Computed values

the gas-phase dissociation YHEt2⁻ (rearranged) → YEt2⁻ (rearranged) + H; ωB97M-V//ωB97X-D3(BJ) (remark: not checked against measurements); dissociation energy at 0 K 2.82 eV
gas-phase dissociation IrCp(CO)(NCMe)⁻ (in loosely held pieces) → Ir(CO)(NCMe) + Cp⁻, NCMe: acetonitrile; ωB97M-V//ωB97X-D3(BJ) (remark: not checked against measurements); dissociation energy at 0 K 1.78 eV
the gas-phase dissociation FeF2(CO)⁺ → FeF(CO) + F⁺; ωB97M-V//ωB97X-D3(BJ) (remark: not checked against measurements); dissociation energy at 0 K 12.46 eV
the gas-phase dissociation Sn(CH2tBu)Cl3⁻ → Sn(CH2tBu)Cl2 + Cl⁻; ωB97M-V//ωB97X-D3(BJ) (remark: not checked against measurements); dissociation energy at 0 K 1.90 eV
elimination of neutral NH3 from gaseous Pt(CO)2(NH3)⁻ (a loosely bound anionic complex) to form Pt(CO)2⁻; ωB97M-V//ωB97X-D3(BJ) (remark: not checked against measurements); dissociation energy at 0 K 0.23 eV
F⁻ + ZrFCl2 dissociation channel of isolated ZrF2Cl2⁻; ωB97M-V//ωB97X-D3(BJ) (remark: not checked against measurements); dissociation energy at 0 K 4.40 eV
gas-phase dissociation Zr(iPr)Cl3⁻ → ZrCl3 + iPr⁻; ωB97M-V//ωB97X-D3(BJ) (remark: not checked against measurements); dissociation energy at 0 K 4.18 eV
elimination of a neutral Sc atom from gaseous Sc(OH)⁻ to form OH⁻; ωB97M-V//ωB97X-D3(BJ) (remark: not checked against measurements); dissociation energy at 0 K 3.61 eV
gas-phase dissociation PH2Me⁺ → PHMe + H⁺; ωB97M-V//ωB97X-D3(BJ) (remark: not checked against measurements); dissociation energy at 0 K 7.94 eV
RuF(CO)2⁻(g) → RuF(CO)⁻(g) + CO(g); ωB97M-V//ωB97X-D3(BJ) (remark: not checked against measurements; unsure, as CCSD(T) disagrees); dissociation energy at 0 K 2.25 eV
gas-phase dissociation n-C3F7I⁺ → n-C3F7⁺ + I, parent molecule: heptafluoro-1-iodopropane; ωB97M-V//ωB97X-D3(BJ) (remark: not checked against measurements); dissociation energy at 0 K 1.15 eV
gas-phase dissociation C6H5Br⁻ → Ph + Br⁻, parent molecule: bromobenzene; ωB97M-V//ωB97X-D3(BJ) (remark: not checked against measurements); dissociation energy at 0 K 0.28 eV